First-principles data

## CdIn2SiAs4 (I-42m)
r2SCAN+rVV10 results
isochoric specific heat at 298 K: 0.277 J/(g K)

## MgAs2Se4 (R-3m)
r2SCAN+rVV10 results
isochoric specific heat at 298 K: 0.341 J/(g K)

## KSbO2 (C2/c)
DFT-r2SCAN results
isochoric specific heat at 298 K: 0.437 J/(g K)

## anti-K2NiF4-type Ca4P2O
DFT-r2SCAN results
isochoric specific heat at 298 K: 0.660 J/(g K)

## BaCdSbF (P4/nmm)
r2SCAN+rVV10 results
isochoric specific heat at 298 K: 0.246 J/(g K)

## ordered Mg0.5Cd0.5GeP2 (I-4)
DFT-r2SCAN results
isochoric specific heat at 298 K: 0.432 J/(g K)

## Y2(SO4)3 (R-3c)
DFT-r2SCAN results
isochoric specific heat at 298 K: 0.589 J/(g K)

## Bi2OS2 (P4/nmm)
r2SCAN+rVV10 results
isochoric specific heat at 298 K: 0.230 J/(g K)

## ordered MgTe0.2Se0.8 (P3m1)
r2SCAN+rVV10 results
isochoric specific heat at 298 K: 0.407 J/(g K)

## KNdW2O8 (C2/m)
DFT-r2SCAN results
isochoric specific heat at 298 K: 0.334 J/(g K)

## ordered CaSn0.75Ge0.25N2 (R-3m)
DFT-r2SCAN results
isochoric specific heat at 298 K: 0.451 J/(g K)

## MgSnAsP (I212121)
r2SCAN+rVV10 results
isochoric specific heat at 298 K: 0.364 J/(g K)

## Sr2Si2O5(OH)2·H2O (Fdd2)
DFT-r2SCAN results
isochoric specific heat at 298 K: 0.631 J/(g K)

## Ca2ZnPN (P21/m)
DFT-r2SCAN results
isochoric specific heat at 298 K: 0.574 J/(g K)

## Sc2S3 (Pnma)
DFT-r2SCAN results
isochoric specific heat at 298 K: 0.603 J/(g K)

## Ag2FeSnS4 (I-42m)
DFT-r2SCAN results
isochoric specific heat at 298 K: 0.355 J/(g K)

## Ag2Ta4O11 (R-3c)
DFT-r2SCAN results
isochoric specific heat at 298 K: 0.295 J/(g K)

## NiInGaF6 (P312)
r2SCAN+U results
isochoric specific heat at 298 K: 0.536 J/(g K)

## Nb2NiRuSn2 (I-42d)
DFT-r2SCAN results
isochoric specific heat at 298 K: 0.240 J/(g K)

## KCa12Si4O18(SO4)2F (R-3m)
DFT-r2SCAN results
isochoric specific heat at 298 K: 0.731 J/(g K)

## Li2BeSiS4 (I-4)
DFT-r2SCAN results
isochoric specific heat at 298 K: 0.894 J/(g K)

## BaCuScSe3 (Cmcm)
DFT-r2SCAN results
isochoric specific heat at 298 K: 0.298 J/(g K)

## CaSnS2 (P21/m)
r2SCAN+rVV10 results
isochoric specific heat at 298 K: 0.420 J/(g K)

## Rb3BAs2 (C2/c)
r2SCAN+rVV10 results
isochoric specific heat at 298 K: 0.329 J/(g K)